Q: What does DD-PBE0 on HSE06 geometries give for the N_O–Li_i pair in zincite (ZnO) (charge +1, spin 1/2, about Cs symmetry, nucleus: Zn with 3 O at 1.97 to 2.00 Å and 1 N at 1.98 Å, 1.98 Å from the atom with the most spin)?
A: The quadrupole coupling eQVzz/h of ⁶⁷Zn is 10.5 MHz and the net spin on the atom (in its Voronoi cell) is 0.025 electrons.